First-principles data

When an O vacancy in the near-interface region of SiO2 on polar-face GaN (3.0 Å into the amorphous SiO2 from interface 1, the Ga face, (0001), of GaN against SiO2, total charge +1, reaction: Si-H-Si → Si-Si + H on a nearby anion) is calculated with r2SCAN + harmonic transition-state theory (remark: one path at one site in one model; the products have a lower arrangement; only H's modes are counted; no tunnelling; not checked against measurements), the reverse-rate isotope ratio, H over D, at T = 125 °C is 4.3 and the reverse-rate isotope ratio, H over D, at T = 400 °C is 2.5.
When a regular Si-O bond adjacent to the HfO2/Si(001) interface (0.1 Å into the Si from interface 2, the lower (001) face of Si against HfO2, total charge 0, reaction: Si-O + H2 → Si-H + H-O) is calculated with r2SCAN + harmonic transition-state theory (remark: one path at one site in one model; the products have a lower arrangement; only H's modes are counted; no tunnelling; not checked against measurements), the reverse-rate isotope ratio, H over D, at T = 125 °C is 2.4 and the reverse-rate isotope ratio, H over D, at T = 400 °C is 1.7.
We ran r2SCAN + harmonic transition-state theory on a Si dangling bond back-bonded to three Si atoms near the Al2O3/Si(001) interface (0.5 Å into the Si from interface 2, the lower (001) face of Si against Al2O3, total charge 0, reaction: among the atoms of Si-Cl + H2O, a step that breaks Si-Cl, Al-O and O-H and forms Si-O, Al-Cl and O-H) (remark: one path at one site in one model; a more direct path may be much lower; the products have a lower arrangement; only H's modes are counted, with one too many at the saddle; no tunnelling; not checked against measurements) and found that its reverse-rate isotope ratio, H over D, at T = 125 °C is 0.9 and its reverse-rate isotope ratio, H over D, at T = 400 °C is 0.9.
We ran r2SCAN + harmonic transition-state theory on a near-interface Si dangling bond backed by three O, SiO2 on Si0.5Ge0.5(001) strained to Si (3.6 Å into the amorphous SiO2 from interface 2, total charge 0, reaction: Si-H + H2O → Si-OH + H2) (remark: one path at one site in one model; an end point may not be fully relaxed; the products have a lower arrangement; only H's modes are counted; no tunnelling; not checked against measurements) and found that its reverse-rate isotope ratio, H over D, at T = 125 °C is 1.7 and its reverse-rate isotope ratio, H over D, at T = 400 °C is 1.9.
We ran r2SCAN + harmonic transition-state theory on a regular O atom near the interface of SiO2 on Si0.75Ge0.25(001) strained to Si (0.5 Å into the amorphous SiO2 from interface 2, total charge +1, reaction: H in a bond of the channel → H on the interface's O) (remark: one path at one site in one model; an end point may not be fully relaxed; only H's modes are counted; no tunnelling; not checked against measurements) and found that its reverse-rate isotope ratio, H over D, at T = 125 °C is 5.2 and its reverse-rate isotope ratio, H over D, at T = 400 °C is 2.6.